BaCo(CO3)2 in P-1 / r2SCAN+U / elastic stiffness constant C45: -1.3 GPa / elastic stiffness constant C46: -9.3 GPa / elastic stiffness constant C56: -12.6 GPa